Computed values

Ti₅VN₃ [No. 65], sulfur incorporated on the nitrogen sublattice (site 4 of 4), 1 out of 12 | r²SCAN+D3(BJ) | DOS within ~0.4 eV of EF 0.538 states/eV per atom
InGa₂Sn (100) surface [No. 129], 7.4 Å thick | TM (remark: doubtful) | DOS within ~0.2 eV of EF 0.353 states/eV per atom
MoCo₅Pt₆ [No. 71] | PET-OMat-S (machine-learned potential) | average volume per atom 13.7 Å3/atom
KZnP (11-20) surface [No. 187], 10.1 Å thick | GGA-PBEsol | EA 2.59 eV
Mo₂V₂S₇Se [No. 156] | r²SCAN+D3(BJ) | DOS within ~0.4 eV of EF 0.159 states/eV per atom | spin polarisation near the Fermi level -53.97 % | maximum atom-resolved spin moment 0.959 Bohr magnetons
KAgCdS2 [P2/c], neutral K vacancy, 30-atom cell | r²SCAN | average outward breathing displacement of the defect's nearest neighbours 0.083 Å | maximum host-atom displacement 0.280 Å
La₅Ga₂ (110) surface [No. 72], 14.0 Å thick | r²SCAN | DOS within ~0.2 eV of EF 1.087 states/eV per atom
Co₃Ga₂ (110) surface [No. 123], 5.9 Å thick | HSE03 | computed band gap 0.00 eV
Mg₄Ir₂GeSi [No. 187] | HSEsol | DOS within ~0.4 eV of EF 0.190 states/eV per atom
RuIrO₄ [No. 65] | r²SCAN | average volume per atom 10.6 Å3/atom
BaGa₂Se₄ [No. 66], iodine incorporated on the selenium sublattice (site 1 of 2), 1 out of 16 | r²SCAN+D3(BJ) (remark: doubtful: it includes the strain energy of another functional's geometry) | energy of substitution 1.52 eV
pyrochlore lanthanum stannate, calcium incorporated on the lanthanum sublattice, 1 out of 8 | HSE (remark: doubtful: it includes the strain energy of another functional's geometry) | energy of substitution 4.58 eV
Ba₄Rh₂AuZn (11-20) surface [No. 187], 9.0 Å thick | r²SCAN | computed band gap 0.00 eV
ScZnSn (010) surface [No. 62], 8.6 Å thick | r²SCAN | average nearest-neighbor distance ⟨dNN⟩ 2.787 Å | extent of the slab's atomic coordinates along the surface normal 7.124 Å | shortest interatomic distance 2.613 Å
ordered ZnS₀.₂Se₀.₈ [No. 82] | GGA-PBEsol | a 8.823 Å | c lattice constant 5.583 Å | crystallographic density Dx 5.157 g/cm³ | average nearest-neighbor distance ⟨dNN⟩ 2.383 Å | mean nearest-neighbour (NN) distance of zinc for a coordination number of 4 2.417 Å
Ti4Nb4Ir [I4/mmm], (100) surface, 9.6 Å film | DFT-LDA | computed band gap 0.00 eV
chalcopyrite-type zinc tin diphosphide, magnesium incorporated on the zinc sublattice, 1 out of 8 | r²SCAN | computed widest gap in the density of states around EF 1.289 eV | computed occupied-unoccupied gap 1.289 eV [experiment: undoped ZnSnP2 (chalcopyrite, I-42d): band gap 1.66 eV (at Γ)]
Hf2SnS5Se, neutral Hf vacancy (next to 6 S) in a sheet, 27-atom cell | MS-B86bl (remark: doubtful) | ionization energy 6.18 eV
β-niobium subcarbide (11-20) surface, 10.8 Å thick | HISS | computed band gap 0.00 eV [experiment: bulk NbC0.5 (alloy, orthorhombic): band gap 0 eV (a metal, no gap)]
NpSi₃ [No. 123], neutral missing silicon atom (site 2 of 2), 32 atoms/cell | r²SCAN+SOC (remark: doubtful) | total spin moment ms of the cell 1.158 Bohr magnetons
Mo2SSe3, Cl substituting for Se (site 2 of 3) in a sheet, 1 in 18 | HSE (remark: doubtful: the k-mesh, or the interpolation on it, may be too coarse) | E_vac − EF 4.34 eV
PVS₄ [No. 12], sheet, number of layers: 1 | HSE12s (remark: doubtful) | EA 5.30 eV
TaRh [P2/m], (001) surface, 11.3 Å film | TM (remark: doubtful: it includes the strain energy of another functional's geometry) | surface energy 2.73 J/m²
Cd4SnGeO8 [C2/m], neutral H interstitial, 28-atom cell, from the pure elements | r²SCAN+rVV10 | energy of formation 0.33 eV